Q: What does TASK on r2SCAN+rVV10 geometries give for a shorted metal/Al0.75Sc0.25N/metal structure ((0001)-oriented wurtzite film, Hf(0001) electrodes) (8 cation planes thick, ordered alloy with zigzag chains of the rarer cation, hcp Hf strained to fit the film, single domain) (remark: the same calculation in r2SCAN+rVV10 missed its lab check; an interface reacted; includes any change in the interface's bonding)?
A: The change in the electron barrier on polarization switching (pointing away from the electrode minus toward it) is -0.87 eV.

Q: What does RPBE on r2SCAN+rVV10 geometries give for a w-Al0.67Sc0.33N(0001) capacitor (Al(111) electrodes, shorted, V = 0) (8 cation planes thick, ordered alloy with zigzag chains of the rarer cation, fcc Al strained to fit the film, abrupt single-domain model, with 1/3 N added for each outermost cation at its top interface, at the top electrode) (remark: the same calculation in r2SCAN+rVV10 missed its lab check; an electrode reconstructed; includes any change in the interface's bonding)?
A: The change in the electron barrier on polarization switching (pointing away from the electrode minus toward it) is -0.02 eV.

Q: What does LDA on r2SCAN+rVV10 geometries give for a shorted thin-film capacitor of wurtzite-structured AlN(0001) with Ti-terminated TiC(111) as top and bottom electrodes (8 cation planes thick, rock-salt TiC strained to fit the film, abrupt single-domain model) (remark: the same calculation in r2SCAN+rVV10 missed its lab check; includes any change in the interface's bonding)?
A: The change in the electron barrier on polarization switching (pointing away from the electrode minus toward it) is -0.70 eV.

Q: What does r2SCAN+rVV10 give for a shorted capacitor of wurtzite Al0.67Sc0.33N (0001) between Ir(111) electrodes (8 cation planes thick, ordered alloy with zigzag chains of the rarer cation, fcc Ir strained to fit the film, abrupt single-domain model) (remark: this method missed its lab check; includes any change in the interface's bonding)?
A: The change in the electron barrier on polarization switching (pointing away from the electrode minus toward it) is -0.43 eV, the change in the electron barrier on polarization switching (pointing away from the electrode minus toward it, scaled to a thick film) is -0.42 eV and the effective screening length is -0.017 Å.

Q: What does r2SCAN+rVV10 give for a shorted metal-ferroelectric-metal structure of Pca2_1 ZrO2(111) with W-terminated WN(0001) as top and bottom electrodes (6 cation planes thick, NiAs-type WN strained to fit the film, abrupt single-domain model, polarization counted from cubic fluorite) (remark: this method missed its lab check; includes any change in the interface's bonding)?
A: The change in the electron barrier on polarization switching (pointing away from the electrode minus toward it) is -0.61 eV, the change in the electron barrier on polarization switching (pointing away from the electrode minus toward it, scaled to a thick film) is -0.46 eV and the effective screening length is -0.064 Å.

Q: What does PBEsol on r2SCAN+rVV10 geometries give for a shorted thin-film capacitor of wurtzite-structured ZnO(0001) with Si-terminated CoSi2(111) as top and bottom electrodes (8 cation planes thick, fluorite-type CoSi2 strained to fit the film, abrupt single-domain model) (remark: the same calculation in r2SCAN+rVV10 missed its lab check; an electrode reconstructed; carriers spilled into the film in r2SCAN+rVV10, so barriers and fields reflect a pinned band edge, not the interface; includes any change in the interface's bonding)?
A: The change in the electron barrier on polarization switching (pointing away from the electrode minus toward it) is -0.82 eV.

Q: What does PBEsol with a finer k-mesh on r2SCAN+rVV10 geometries give for a tetragonal PbTiO3(001) thin film (space group P4mm) with platinum (001) top and bottom electrodes shorted together (17 cation planes thick, ending in PbO, fcc Pt strained to fit the film, abrupt single-domain model, with La in place of all the outermost cations at its top interface, at the top electrode) (remark: the same calculation in r2SCAN+rVV10 missed its lab check; carriers spilled into the film in r2SCAN+rVV10, so barriers and fields reflect a pinned band edge, not the interface; a band edge is near the Fermi level in r2SCAN+rVV10, so carriers may spill into the film; includes any change in the interface's bonding)?
A: The change in the electron barrier on polarization switching (pointing away from the electrode minus toward it) is 1.83 eV.

Task: estimate the RPBE on r2SCAN+rVV10 geometries result for a shorted metal-ferroelectric-metal structure of Pca2_1 Hf0.5Zr0.5O2(001) with C-terminated TiC(111) as top and bottom electrodes (8 cation planes thick, ordered alloy, rock-salt TiC strained to fit the film, single domain, polarization counted from cubic fluorite) (remark: the same calculation in r2SCAN+rVV10 missed its lab check; an electrode reconstructed; an interface reacted; includes any change in the interface's bonding).
Answer: change in the electron barrier on polarization switching (pointing away from the electrode minus toward it) -0.22 eV